We ran PBEsol on wurtzite-structure AlN with 33.3% of its cation sites occupied by Lu ((0001) thin film, +2% epitaxial strain, one Al32Lu16N48 SQS supercell, lowest unconstrained path found for ferroelectric switching of 48 f.u.) (remark: not checked against measurements) and found that its activation barrier for ferroelectric switching is 46.5 meV per formula unit. We ran r²SCAN on HSE06 geometries on a B-for-Si substitution (B_Si) in zircon-type HfO4Si (charge 0, spin 1/2, about Cs symmetry, nucleus: O with 1 B at 1.45 Å and 2 Hf at 2.14 to 2.22 Å, 2.5 Å from the atom with the most spin, mean of 2 alike) and found that its ¹⁷O nuclear quadrupole coupling e²Qq/h is -3.46 MHz and its local spin population from Voronoi analysis is 0.073 electrons.